Calculations on a Ru7Ta6(10-11) slab [R-3m] (4.4 Å slab) with HSE06 hybrid DFT yield a DOS within ~0.2 eV of EF of 0.797 states/eV per atom.

Calculations on a S2SeY4(10-11) slab [R-3m] (6.6 Å slab) with r2SCAN meta-GGA yield a DOS within ~0.2 eV of EF of 0.855 states/eV per atom.

Calculations on a Hf2N3Y2(001) slab [C2/m] (16.4 Å slab) with DFT-LDA yield a DOS within ~0.2 eV of EF of 0.478 states/eV per atom.

With HSE06 hybrid DFT, we obtain for a Cr4V3(11-20) slab [R3m] (8.1 Å slab) a DOS within ~0.2 eV of EF of 0.671 states/eV per atom.

With r2SCAN meta-GGA, we obtain for the (110) surface of RhPt4 [I4/m] (8.7 Å film) a DOS within ~0.2 eV of EF of 1.611 states/eV per atom.

With HSEsol+SOC, we obtain for a NiPt2Ta(100) slab [Pmmn] (4.4 Å slab) a DOS within ~0.2 eV of EF of 0.572 states/eV per atom.

With GGA-PBEsol, we obtain for the (11-20) surface of CoNi3 [R-3m] (3.7 Å film) a DOS within ~0.2 eV of EF of 1.590 states/eV per atom, an electron spin polarization in an energy window around EF of -79.67 % and a maximum local spin moment of 1.970 Bohr magnetons.

Calculations on a Pt5TiV4(110) slab [P4/mmm] (5.7 Å slab) with r2SCAN meta-GGA (remark: doubtful) yield a DOS within ~0.2 eV of EF of 1.098 states/eV per atom and an electron spin polarization in an energy window around EF of 25.91 %.

With BEEF-vdW, we obtain for SrPtCuAl5 [Imm2] a DOS within ~0.2 eV of EF of 0.274 states/eV per atom.

With DFT-LDA, we obtain for a (110)-oriented slab of BiGaGe2 (approximately 8 Å thick, with Sb on the outermost Bi sites) a DOS within ~0.2 eV of EF of 0.225 states/eV per atom.

With r2SCAN+rVV10, we obtain for GeVZr [I4/mmm] a DOS within ~0.2 eV of EF of 0.490 states/eV per atom.

With GGA-PBEsol, we obtain for a (10-10)-oriented slab of AuCoSn4 (t_film ≈ 8 Å, surface ∥ parent {211}_cubic, outermost Sn → In) (remark: doubtful: a label or description may not fit the structure that was computed) a DOS within ~0.2 eV of EF of 0.612 states/eV per atom.

Calculations on a CrIr2(10-10) slab [P-62m] (6.2 Å slab) with PBEsol+SOC yield a DOS within ~0.2 eV of EF of 1.286 states/eV per atom, a maximum local spin moment of 2.038 Bohr magnetons and a max. abs. orbital moment on a single atom of 0.057 Bohr magnetons.

With BLYP, we obtain for the (001) surface of WCr [P4/nmm] (18.0 Å film) a DOS within ~0.2 eV of EF of 0.906 states/eV per atom.

With HSE06 hybrid DFT, we obtain for an Ag2Au2La(100) slab [I4/mmm] (10.0 Å slab) a DOS within ~0.2 eV of EF of 0.377 states/eV per atom.

Calculations on an Al2Ni2Zn(0001) slab [P-3m1] (14.6 Å slab) with HSE06 hybrid DFT yield a DOS within ~0.2 eV of EF of 0.372 states/eV per atom.

With BEEF-vdW, we obtain for an isolated sheet of NbTe8Zr3 [R-3m] (thickness of 2 layers) (remark: doubtful) a DOS within ~0.2 eV of EF of 0.291 states/eV per atom.

Calculations on an AgTi2Zr3(110) slab [P4/mmm] (10.8 Å slab) with r2SCAN+SOC yield a DOS within ~0.2 eV of EF of 1.320 states/eV per atom.

With DFT-LDA, we obtain for a Pd2Pt7(0001) slab [P-31m] (13.5 Å slab) a DOS within ~0.2 eV of EF of 2.141 states/eV per atom.

Calculations on an AgSr4(110) slab [Fdd2] (10.4 Å slab) with GGA-PBEsol yield a DOS within ~0.2 eV of EF of 0.896 states/eV per atom.

Calculations on the (10-10) surface of BaRh2Sn [P63/mmc] (7.9 Å film) with HSE06 hybrid DFT (remark: doubtful) yield a DOS within ~0.2 eV of EF of 0.514 states/eV per atom.

With DFT-LDA, we obtain for the (110) surface of LaYAl2 [P4/mmm] (5.2 Å film) a DOS within ~0.2 eV of EF of 0.796 states/eV per atom.

Calculations on the (110) surface of Y3Pt2Si3 [Cmcm] (7.8 Å film) with optPBE-vdW yield a DOS within ~0.2 eV of EF of 0.690 states/eV per atom.

Calculations on a CuNbPtRh(100) slab [I-4m2] (3.9 Å slab) with DFT-LDA yield a DOS within ~0.2 eV of EF of 0.527 states/eV per atom.

With DFT-LDA, we obtain for the (100) surface of YRh2B2C [I4/mmm] (3.7 Å film) a DOS within ~0.2 eV of EF of 0.431 states/eV per atom.

Calculations on an In5NiPd6(001) slab [Immm] (12.9 Å slab) with BEEF-vdW yield a DOS within ~0.2 eV of EF of 0.476 states/eV per atom.

With r2SCAN+rVV10+SOC, we obtain for the (001) surface of V2Mo5 [C2/m] (6.8 Å film) a DOS within ~0.2 eV of EF of 0.952 states/eV per atom.

Calculations on Mg2ScSn3 [Cmmm] with r2SCAN-L yield a DOS within ~0.2 eV of EF of 0.461 states/eV per atom.

Calculations on an AsBi2S(11-20) slab [R-3m] (6.0 Å slab) with TM (remark: doubtful) yield a DOS within ~0.2 eV of EF of 0.417 states/eV per atom.

Calculations on a MnP-type platinum monogermanide(110) slab [Pnma] (6.2 Å slab) with r2SCAN+SOC yield a DOS within ~0.2 eV of EF of 0.369 states/eV per atom.

With HSE06 hybrid DFT, we obtain for an AuBa2Se(100) slab [Pmmn] (9.1 Å slab) a DOS within ~0.2 eV of EF of 0.507 states/eV per atom.

Calculations on the (100) surface of PtCu2Al [I-4m2] (5.6 Å film) with r2SCAN meta-GGA (remark: doubtful) yield a DOS within ~0.2 eV of EF of 0.303 states/eV per atom.